DFT results

r2SCAN molecular dynamics predicts that one impact of a neutral 25 eV F atom on p(2×2)-reconstructed clean Si(100) with buckled dimers (incident along the normal, aimed at a point 0.1 Å from the highest Si atom, on a line that passes 0.10 Å from Si at the top and 1.82 Å from Si 1.4 Å below the top, slab at 0 K, depths below the host's highest atom, negative above it) (remark: the pseudopotentials make the closest collision's repulsion too low; one trajectory, not a mean) has an E_kin of the projectile at 0.6 fs of 25.95 eV, an E_kin of the projectile at 4.4 fs of 26.68 eV, an E_kin of the projectile at 8.2 fs of 28.58 eV, an E_kin of the projectile at 11.8 fs of 29.01 eV, an E_kin of the projectile at 15.6 fs of 2.53 eV and an E_kin of the projectile at 21.2 fs of 1.61 eV.